First-principles data

Crystal  Space group  Theory  Remark  Electron effective mass m* [m0]
NaRbBi2Te4  C2  PBEsol+D3(BJ)  -  0.21
KBiF4  I41/amd  GGA-PBEsol  -  1.14
Li4AgAu3S4  C2/m  r²SCAN  doubtful  0.51
Ba4FeCoO6  C2/m  r²SCAN  doubtful  0.39